crystal, space group, case, theory, remark, result
4H-Ge, P63/mmc, "B substituting for Ge (site 2 of 2), 1 in 32", optB86b-vdW, doubtful: it includes the strain energy of another functional's geometry, ΔE_sub 1.00 eV
cubic YN (yttrium mononitride), "Fm3̄m, #225", "(001) facet, 12.1 Å slab", DFT-LDA, -, ionization potential 3.48 eV